Formula & Space group & Functional & Remark & S-wave velocity of the polycrystalline material [km/s] & ΘD (elastic) [K] \\
\hline
TiCuZnGe & Pmmm & DFT-PBEsol & - & 3.151 & 434.8 \\
CrRh2 & Immm & hybrid DFT (HSE06) & not the ground state; doubtful & 3.395 & 482.9 \\
ZrFe4Co & R3m & MACE-MPA-0 (machine-learned potential) & - & 2.909 & 408.4 \\
ordered Al2Se0.5S2.5 & P1 & PET-OMAD-S+D3(BJ) (machine-learned potential) & - & 3.057 & 366.8 \\